Simulation summary

When tetragonal EuHCl (space group P4/nmm, no. 129) is calculated with DFT-PBEsol, the net magnetic moment is 2.3 μB/atom.